Computed values

CsK<sub>2</sub>Ca<sub>2</sub>Cl<sub>7</sub> (space group I4/mmm) | r2SCAN+rVV10 | volume per atom: 31.1 Å^3/atom
L12 TiIr<sub>3</sub> | r²SCAN | density of states at the Fermi level with spin-orbit coupling: 0.67 per eV per atom | SOC-corrected cohesive energy: 6.73 eV atom⁻¹
Hf<sub>2</sub>Pd<sub>3</sub>Hg (space group P4mm) | r²SCAN | volume per atom: 17.6 Å^3/atom
CsKPdH4 (space group I-4m2) | r2SCAN + spin-orbit coupling | E<sub>g</sub> (r2SCAN+SOC): 2.78 eV